Simulation summary

rock-salt tin arsenide in Fm-3m, r²SCAN geometry
functional: LAK + Boltzmann transport with a constant mean free path
remark: the same calculation in r2SCAN missed its lab check
n<sub>H</sub>(295 K) from the magnitude of the mean Hall coefficient: 2.38 ×10²² cm⁻³
Hall mobility per nanometre of carrier mean free path (T = 295 K): 2.68 cm² V⁻¹ s⁻¹

wurtzite zinc oxide, chromium-on-zinc substitution, charge +2, spin 1, about C3v symmetry, nucleus: O with 1 Cr at 1.78 Å and 3 Zn at 2.11 to 2.13 Å, 1.78 Å from the atom with the most spin, mean of 3 alike
functional: PBEsol on HSE06 geometries
¹⁷O isotropic hyperfine coupling constant: 0.84 MHz
¹⁷O anisotropic HFCC A<sub>aniso</sub> (A∥ = A<sub>iso</sub> + 2A_aniso): 3.56 MHz
eQV_zz/h at the ¹⁷O nucleus: -1.71 MHz
atomic spin population (Voronoi partitioning): 0.034 electrons